According to r2SCAN meta-GGA, Al8As5P3 (Cm, No. 8) (Cm chemical order, 33% hetero-pairs) (remark: doubtful: it includes the strain energy of another functional's geometry) has a ΔE relative to the Cm ordered structure (46% unlike pairs) of -0.005 meV per atom. At the PET-MAD-S 1.6 (machine-learned potential) level, molybdenum diphosphide (Cmc21, No. 36) (sheared by +4.5% between the [100] and [010] axes) shows a strain energy of 9.745 meV per atom and a shear stress of 4.644 GPa. According to PBE+U, Gd2Sb2Zn (Ibam, No. 72) has an E_f of -0.7 eV per atom. According to r2SCAN meta-GGA, As2Cs2FeO7 (Cc, No. 9) has a magnetic moment per atom of 0.0 μB per atom. At the PBE+D3(BJ) level, AlBP2 (P-3m1) (at 1 GPa) shows a DOS within ~0.2 eV of E_F of 0.295 states/eV per atom. According to r2SCAN meta-GGA, BrCdS2Sb (C2/m, No. 12) (-1.5% uniaxial deformation along [100]) has a calculated E_gap of 1.8 eV. According to DFT (PBE), In2GaAl2Sb5 (R3m) (+1% uniaxial strain along [1-100], other dimensions held) has a strain energy of 0.707 meV per atom and a uniaxial tensile stress (negative in compression) of 0.737 GPa. At the r2SCAN meta-GGA level, diamond cubic Si (Fd-3m) (remark: doubtful: it includes the strain energy of another functional's geometry) shows a ΔE relative to the 2H diamond structure of -13.40 meV per atom.